Simulation summary

- V2N in P-31m, Ru on N's site, the lowest of the inequivalent sites: PBEsol on r2SCAN geometries (remark: not checked against measurements) solution energy (against bulk Ru and N2) 6.99 eV
- amorphous SiBCN (hydrogen content 8 at.%, cell composition Si<sub>28</sub>B<sub>24</sub>N<sub>54</sub>C<sub>8</sub>H<sub>10</sub>), one H2O molecule, most stable location in one simulation box, center-to-nearest-atom distance in undisturbed glass: 1.89 Å, shortest contact: O···B 1.59 Å: r2SCAN+rVV10 (remark: not checked against measurements; the glass is a bond-switching model; for the intact gas, which may also react with the glass) solution energy (from the free gas, negative if bound) -0.76 eV, zero-point correction to the solution energy 0.14 eV
- W in Im-3m, interstitial O, most stable site, O next to 4 W, O taken from O2 gas: r²SCAN (remark: this method missed its lab check on heats of solution) solution energy (without zero-point energy) 0.88 eV, solution energy (with zero-point energy) 0.94 eV
- extra Al atom in low-density amorphous SiO<sub>2</sub>, charge state 0, ground-state site in each structural model, averaged over models: PBEsol on r2SCAN geometries (remark: not checked against measurements; the glass is a bond-switching model) solution energy (against bulk Al) 2.12 eV, solution energy (against a free Al atom) -1.69 eV